{"compound": "bare monoclinic HfO2(-111)", "system": "Co atom (in C11H10Co2O5; bonded to 5 C and Co) of the adsorbed product of the step CCTBA → CO* + C11H10Co2O5* (CCTBA dissociates at its Co-C bond), coverage 0.76 per nm²", "method": "r2SCAN on r2SCAN+rVV10 geometries", "remark": "the product may have lower forms", "atoms-in-molecules (AIM) charge on Co in the ground state [e]": 0.53, "Bader charge of Co with the core hole (hole charge included) [e]": 0.37, "core-hole-induced increase in the adsorbate's Bader electron count (overestimates CT)": 0.18}
{"compound": "adsorbate-free Co (0001) facet", "system": "surface Co atom (bonded to 9 Co, and to Al of the adsorbate; 0.2 Å below the adsorbate-free surface's top heavy atom) beside intact adsorbed AlCl3, at a coverage of 1.19/nm²", "method": "r2SCAN on r2SCAN+rVV10 geometries", "remark": "at best metastable, as a reacted form is lower", "atoms-in-molecules (AIM) charge on Co in the ground state [e]": -0.68, "Bader charge of Co with the core hole (hole charge included) [e]": -0.70, "site-resolved Co spin moment in the electronic ground state [μ_B]": 1.51, "local spin magnetic moment on Co in the core-hole state [μ_B]": 0.34}